Pt3Cu2(10-10) surface [P-3m1, No. 164], 7.0 Å thick film by r²SCAN → mean nearest-neighbor separation 2.553 Å, height difference between the highest and lowest nuclei in the film 6.157 Å, separation of the closest pair of atoms 2.487 Å
La6BiSe5 [C2/m, No. 12], substitutional chlorine impurity at the selenium site (site 1 of 3), 1 out of 15 by r²SCAN → unit-cell edge length a 7.569 Å, b lattice parameter 13.17 Å, c 7.597 Å, average distance from the dopant site to its 6 nearest neighbors 3.099 Å, per-atom volume change ΔV/V0 -0.481 %
ZnAl [P4/nmm, No. 129], neutral aluminum on the zinc site, calculated in a cell of 32 atoms by AM05 (remark: doubtful) → D(E) averaged from about 0.4 eV below to about 0.4 eV above EF 0.345 states/eV per atom
YRu2CP(100) surface [Cmcm, No. 63], 3.7 Å thick film by SOGGA → D(E) averaged from about 0.2 eV below to about 0.2 eV above EF 0.524 states/eV per atom
Ti10Ge3Si3 [Amm2, No. 38], neutral vacant titanium site (next to 2 Ge, 3 Si and 10 Ti), calculated in a cell of 32 atoms by MS-B86bl → D(E) averaged from about 0.4 eV below to about 0.4 eV above EF 0.673 states/eV per atom
MgPb2Sn2Se5(010) surface [Imm2, No. 44], 12.0 Å thick film by PBEsol → E_surf 0.20 J m-2
Sc2FeAg [P4/mmm], (110) surface, 8.8 Å film by LDA (remark: doubtful) → work function φ 4.00 eV
Mg2Nb2O7(110) surface [C2/m, No. 12], 15.5 Å thick film by r²SCAN → computed electronic band gap 3.43 eV
Ni6AlTe2 [Cm], neutral Ni-on-Te antisite (5-fold site), 36-atom cell by r²SCAN → D(E) averaged from about 0.4 eV below to about 0.4 eV above EF 0.739 states/eV per atom, spin polarization near the Fermi level -5.15 %, net magnetic moment of the simulation cell (spin only) 1.731 μ_B, highest spin moment of any atom 1.151 μ_B
Sr2CaPbSe4 [P2/m], neutral Pb-on-Ca antisite, 32-atom cell, from the pure elements by r²SCAN → ΔEf 3.30 eV
RaGaAs [P3m1], (11-20) surface, 8.7 Å film by r²SCAN → ionization potential (IP) 3.09 eV
BaBF5(100) surface [Pmn2_1, No. 31], 12.4 Å thick film by HSE06 → mean nearest-neighbor separation 1.735 Å, height difference between the highest and lowest nuclei in the film 12.57 Å, separation of the closest pair of atoms 1.361 Å
Sr2Sc2O5(110) surface [C2/m, No. 12], 7.7 Å thick film by HSE06 → electron affinity (EA) 0.83 eV
VOF2 [Pnn2, No. 34], substitutional manganese impurity at the vanadium site, 1 out of 8 by LDA+U → net magnetic moment of the simulation cell (spin only) 10 μ_B, highest spin moment of any atom 3.719 μ_B
tetragonal Heusler FeRh2Sn(100) surface, 4.1 Å thick film by HSE06 (remark: doubtful: it includes the strain energy of another functional's geometry) → E_surf 1.85 J m-2
ZrRhCuIn(110) surface [F-43m, No. 216], 6.8 Å thick film by r2SCAN+D3(BJ) → E_surf 1.88 J m-2